| formula | space group | system | method | remark | result |
|---|---|---|---|---|---|
| hexagonal CuHfSn | P63mc | -1% uniaxial strain along [1-100] | LDA | - | density of states N(E) averaged over approximately EF ± 0.2 eV 0.400 states/eV per atom |
| rhombohedral As2Ga3InP2 | R3m | - | PET-OMat-S (machine-learned potential) | without LO-TO splitting | top zone-centre optical mode 341 1/cm |
| trigonal BeCd2S2Te | P3m1 | - | r2SCAN | without LO-TO splitting | top zone-centre optical mode 498 1/cm |
| tetragonal Ge4Ir3Pt | P4/mmm | - | PBEsol | - | lowest zone-center optical phonon frequency (negative if imaginary) 23.15 1/cm |
| orthorhombic In2STe | Pmn21 | +1% uniaxial strain along [001] | r2SCAN | - | static dielectric constant ε0 16.1 |
| RbTaSI2Cl2 | C2 | - | PBEsol | - | static dielectric constant ε0 7.8 |
| triclinic C4GePb2Si2Sn | P1 | +0.5% uniaxial strain along [001] | r2SCAN | - | strain energy 0.275 meV per atom; uniaxial stress (+ tensile, − compressive) 1.082 GPa |
| orthorhombic AuKPRb | Ama2 | - | LDA | - | CBM effective mass 0.27 m_e |